Computed values

## ordered Zr₀.₂₅Ti₀.₇₅O₂ in Pm, no. 6, tantalum atom occupying a titanium lattice site (Ta_{Ti}) (site 3 of 3), 1 in 6
r2SCAN meta-GGA results
calculated widest gap near the Fermi level: 3.518 eV
calculated gap between filled and empty levels: 0.000 eV

## cuprostibite (dicopper antimonide), (001) facet, 18.5 Å film
GGA-PBE results
density of states within about 0.2 eV of the Fermi level: 0.339 states/eV per atom

## SnSi5 in I-4m2, In substituting for Sn, 1 in 5
AM05 results
remark: doubtful: it includes the strain energy of another functional's geometry
substitution energy: 0.71 eV

## Li₂AgIn(110) surface in F-43m, no. 216, 4.6 Å film
GGA-PBEsol results
surface energy: 0.81 J/m²

## YRu3AlSi in P-6m2, neutral Al-on-Y antisite, 36-atom cell, from the pure elements
GGA-PBEsol results
formation energy: 3.12 eV

## B2 ScAl(110) surface, 7.1 Å film
GGA-PBEsol results
surface energy: 1.53 J/m²

## ordered Zr₀.₂Ti₀.₈N(001) surface in Immm, no. 71, 7.6 Å film
PET-MAD-S 1.6 (machine-learned potential) results
surface energy: 3.03 J/m²

## Mg₆SiSn₂ in Immm, no. 71
MACE-MPA-0+D3(BJ) (machine-learned potential) results
volume: 23.4 Å³ per atom

## Rb₂NaCoF₆ in Fm-3m, no. 225
rSCAN results
largest spin moment on one atom: 3.207 μB

## tantalum phosphide(11-20) surface in P-6m2, no. 187, 11.6 Å film
MACE-MPA-0 (machine-learned potential) results
surface energy: 2.01 J/m²

## beta-MoGe2 in I4/mmm, (001) surface, 12.3 Å film
GGA-PBEsol results
density of states within about 0.2 eV of the Fermi level: 0.644 states/eV per atom

## NaAgH₂F₄(010) surface in C2/m, no. 12, 5.3 Å film
GGA-PBEsol results
electron affinity: 2.92 eV

## BaMn₂P₂(101) surface in I4/mmm, no. 139, 7.3 Å film
GGA-PBE results
mean distance to the nearest neighbour: 2.442 Å
distance between the film's outermost nuclei: 6.129 Å
shortest distance between two atoms: 2.241 Å

## Ta₂VC₃(110) surface in I4/mmm, no. 139, 4.4 Å film
GGA-PBEsol results
mean distance to the nearest neighbour: 2.081 Å
distance between the film's outermost nuclei: 2.213 Å
shortest distance between two atoms: 2.010 Å

## 2H-WTe2 in P63/mmc, sheet, 4 layers
GGA-PBE results
electron affinity: 3.70 eV

## Co₂Ni₃Si₁₀ in C2/m, no. 12
GGA-PBE results
lattice constant a: 6.600 Å
lattice constant b: 3.810 Å
lattice constant c: 15.74 Å

## CSi3 in P3m1
MACE-MPA-0 (machine-learned potential) results
volume: 14.6 Å³ per atom

## Al₃As₂Sb in Imm2, no. 44
GGA-PBE results
volume: 25.6 Å³ per atom

## Cd₃S₂Se(11-20) surface in P3m1, no. 156, 8.5 Å film
HSE06 hybrid DFT results
ionization potential: 6.52 eV

## tungsten disulphide in P6₃/mmc, no. 194, two-dimensional crystal, 2 layers
rev-vdW-DF2 results
cleavage energy: 0.43 J/m²

## VNbC2 in P-6m2
GGA-PBEsol results
lowest optical phonon at the zone centre (negative if imaginary): 180.7 cm⁻¹

## wurtzite CdSe in P63mc
HSE06@PBE results
calculated band gap: 1.47 eV
expt.: band gap 1.7 eV (300 K)

## AlSb in Cmcm, (100) surface, 10.9 Å film
r2SCAN meta-GGA results
remark: doubtful
density of states within about 0.2 eV of the Fermi level: 0.450 states/eV per atom

## Li4NCl in R-3m, (11-20) surface, 3.6 Å film
HSE06@PBE results
calculated band gap: 1.90 eV

## Nb2S5 in C2, (100) surface, 7.8 Å film
r2SCAN meta-GGA results
ionization potential: 6.62 eV

## GaAlNP(11-20) surface in R3m, no. 160, 3.5 Å film
DFT-LDA results
electron affinity: 3.49 eV

## MnFeNi in I4mm, no. 107
PET-OMat-S (machine-learned potential) results
remark: not the ground state
lowest optical phonon at the zone centre (negative if imaginary): 159.6 cm⁻¹

## BaSrTi2O6 in Pm, Fe substituting for Ti, 1 in 8
GGA-PBEsol results
net spin moment of the cell: 2 μB
largest spin moment on one atom: 1.516 μB

## ordered Rb₀.₅K₀.₅Sn₄P₃O₁₂ in R3, no. 146
MACE-MPA-0 (machine-learned potential) results
volume: 18.7 Å³ per atom

## ordered AlIn₀.₅Ga₀.₅O₃ in R3, no. 146
GGA-PBEsol results
density: 5.727 g/cm³
mean distance to the nearest neighbour: 1.910 Å
lattice constant a: 5.019 Å
lattice constant c: 13.34 Å
mean distance from Al to its 6 nearest neighbours: 1.935 Å

## SnSSe in P6₃mc, no. 186
r2SCAN+D3(BJ) results
volume: 24.5 Å³ per atom

## TiNb₃Li₄ in Im-3m, no. 229
SevenNet-0 (machine-learned potential) results
bulk modulus: 79 GPa